HSE06 run on YSc2Al in P4/mmm, #123, hafnium-for-yttrium substitution, 1/8 substitution finished: D(E) averaged from about 0.4 eV below to about 0.4 eV above EF = 1.009 states/eV per atom